Computed values

Compound & Symmetry & Theory & Remark & Formation energy referenced to the Fm-3m phases of Sr2AlTaO6 and Pb2AlTaO6 [meV/atom] \\
\hline
SrPbAlTaO6 & F-43m & LDA & doubtful: it includes the strain energy of another functional's geometry & -0.178 \\